- underdense amorphous InGaZnO4 of density 5.53 g/cm³, Zn atom (bonded to 4 O; 2.49 Å from the defect) at interstitial H (charge -1; as H on metal; nearest metals Zn at 1.8 Å, In at 1.9 Å, Zn at 2.5 Å, Ga at 2.8 Å and In at 3.1 Å): r²SCAN (remark: not checked against measurements; a learned potential made the glass; usually not the lowest form at this charge; without the cell's charged background, about 0.2 eV higher per unit of positive charge; with the core hole its sign may differ) initial-state contribution to the Zn 1s binding energy shift from the average over Zn atoms in the defect-free film -0.73 eV, Zn 1s binding energy shift in the initial-state approximation, relative to the same atom without the defect -0.10 eV